| formula | symmetry | case | theory | smallest iron–nitrogen separation at maximum stress between atoms that were neighbours at zero strain [angstrom] | length of the longest original Fe–N bond at the stress maximum [angstrom] | smallest titanium–nitrogen separation at maximum stress between atoms that were neighbours at zero strain [angstrom] | length of the longest original Ti–N bond at the stress maximum [angstrom] |
|---|---|---|---|---|---|---|---|
| TiN | Fm-3m | ordered alloy with Fe on 1 of 8 Ti sites, neutral Ti7FeN8 cell of symmetry Fm-3m, in tension along [100], other stresses relaxed | r²SCAN | 2.09 | 2.57 | 2.05 | 2.43 |